Computed values

* ZrVRe (Imma): PBE (remark: doubtful: it includes the strain energy of another functional's geometry) formation energy from the elements -0.4 eV atom⁻¹
* Pt<sub>2</sub>GeSi (Pmn2<sub>1</sub>): PBEsol density of states N(E) averaged over approximately E<sub>F</sub> ± 0.4 eV 0.253 states/eV per atom